r²SCAN+rVV10 run on Si(001)-(2×1) slab with the remaining surface sites passivated by hydrogen, band of the Si-H stretch of SiH bonded to Ge and two Si (one mode per cell) at the reacting site after the step Cl* + H* → HCl(g) (with one atom from each of two neighbouring top atoms that aren't dimerised (SiH-Cl and GeH-H); each site atom also has an outer H), 2.4 nm² cell (remark: not checked against measurements; this method's intensities are noisy on Si and Ge, and weak ones by twofold or more; the product may have lower forms) finished: infrared intensity (per cell, field normal to the surface) = 18 km/mol
PBEsol run on (101) facet of SiO₂ (α-cristobalite) terminated by NH₂ at an areal density of 4.9 nm⁻², band of the symmetric C-H stretch of CH3 bonded to C (3 modes per cell) at the reacting site after the step N-H* + Hf(NEtMe)4 → N-Hf(NEtMe)3* + HNEtMe, 1.6 nm² cell (remark: not checked against measurements; one of several forms of this termination; the product may have lower forms) finished: infrared intensity (per cell, field normal to the surface) = 0.7 km/mol
rev-vdW-DF2 run on NH₂/NH-terminated β-Si₃N₄(0001) (6.0 NH₂ nm⁻², 6.0 NH nm⁻²), band of the rock of CH3 bonded to C (mixed with the rock of CH3 bonded to N; C-C stretch of CH3 bonded to C; the highest in wavenumber of 3 such; 2 modes per cell) at the reacting site after the step N-H* + Hf(NEtMe)4 → N-Hf(NEtMe)3* + HNEtMe, 1.5 nm² cell (remark: not checked against measurements; the product may have lower forms) finished: infrared intensity (per cell, field normal to the surface) = 0.6 km/mol
rev-vdW-DF2 run on amorphous Si₂N₂O at surface coverages of 1.7 nm⁻² for NH₂, 3.4 nm⁻² for OH and 3.4 nm⁻² for NH, band of the scissor of NH2 bonded to Si (2 modes per cell), 1.2 nm² cell (remark: not checked against measurements; one small patch, and a learned potential made the glass) finished: infrared intensity (per cell, field normal to the surface) = 63 km/mol
PBEsol run on hydroxyl-terminated α-Al₂O₃(0001) (15.3 μ-OH/nm²), band of the O-H stretch of weakly hydrogen-bonded OH bonded to two Al (mixed with the O-H stretch of hydrogen-bonded OH bonded to two Al; one mode per cell) at the reacting site before the step O-H* + O-MoF5* → (O)2MoF4* + HF (earlier: MoF6 binds at O-H and loses F as HF), 1.4 nm² cell (remark: not checked against measurements) finished: infrared intensity (per cell, field normal to the surface) = 16 km/mol
r²SCAN+rVV10 run on otherwise H-saturated 2×1 Si₀.₂₅Ge₀.₇₅(001) surface, band of the Si-Si stretch of SiH3 bonded to Si (mixed with the motion of the slab's own bonds; 2 modes per cell) at the reacting site after the step Si2H6(g) → SiH3* + SiH3* (at the two atoms of one dimer (bare Si and bare Si)), 2.5 nm² cell (remark: not checked against measurements; this method's intensities are noisy on Si and Ge, and weak ones by twofold or more; the product may have lower forms) finished: infrared intensity (per cell, field normal to the surface) = 0.0 km/mol
r²SCAN+rVV10 run on Si0.5Ge0.5(100)-(2×1), with one H on each dimer atom, band of the Mo-Si stretch of Si bonded to two Ge, Mo and Si (mixed with the motion of the slab's own bonds; one mode per cell) at the reacting site after the step Si-H* + MoO2Cl2 → Si-MoO2Cl* + HCl, 1.2 nm² cell (remark: not checked against measurements; this method's intensities are noisy on Si and Ge, and weak ones by twofold or more; one random arrangement of the alloy; the product may have lower forms; less sure, as it couples to atoms that were held) finished: infrared intensity (per cell, field normal to the surface) = 0.5 km/mol
rev-vdW-DF2 run on clean Co(0001), band of the S-C stretch of CH2 bonded to C and S (mixed with the skeletal bend at CH2 bonded to C and S; one mode per cell) at the reacting site after the step EtSH → SEt* + H* (EtSH dissociates at a bond to H), 0.8 nm² cell (remark: not checked against measurements; the product may have lower forms) finished: infrared intensity (per cell, field normal to the surface) = 0.0 km/mol
PBEsol run on clean W(110), band of the up-and-down vibration of H bonded to three W (mixed with the in-plane vibration of H bonded to three W; one mode per cell) at the reacting site before the step Cl* + H* → HCl (earlier: HCl dissociates at a bond to H), 1.1 nm² cell (remark: not checked against measurements) finished: infrared intensity (per cell, field normal to the surface) = 0.0 km/mol
PBEsol run on (2×1)-reconstructed Ge(100) surface with each dimer atom capped by a single H, band of the Ge-H stretch of GeH bonded to three Ge (5 modes per cell) at the reacting site before the step Ge-H* + Hf(NEtMe)4 → Ge-Hf(NEtMe)3* + HNEtMe, 1.3 nm² cell (remark: not checked against measurements; rough, from few k-points) finished: infrared intensity (per cell, summed over both in-plane directions) = 180 km/mol
r²SCAN+rVV10 run on GaN(0001) with 0.75 ML OH and 0.25 ML H₂O on the top-layer Ga atoms, band of the Ga-O stretch of OH2 bonded to Ga (mixed with the torsion of OH bonded to Ga; 3 modes per cell), 1.0 nm² cell (remark: not checked against measurements; the slab has an unscreened polarization field) finished: infrared intensity (per cell, field normal to the surface) = 14 km/mol
PBEsol run on OH-terminated monoclinic ZrO₂(1̄11) (4.5 bridging OH nm⁻²), band of the O-H stretch of OH bonded to two Zr (4 modes per cell) at the reacting site before the step O-H* + MoO2Cl2 → O-MoO2Cl* + HCl, 1.3 nm² cell (remark: not checked against measurements) finished: infrared intensity (per cell, field normal to the surface) = 25 km/mol